When the clean (2×2) adatom-reconstructed Si(111) surface, with rest atoms, after uptake of 15.6 Cl atoms/nm² (1.53 nm² cell) is calculated with r2SCAN+rVV10 (remark: a rebuilt layer, which a real surface needn't reach; from a provisional projection), the mean Cl-Si ICOHP (added Cl bonded to 1 Si) is -7.09 eV and the mean Cl-Si bond order ICOBI (added Cl bonded to 1 Si) is 0.88.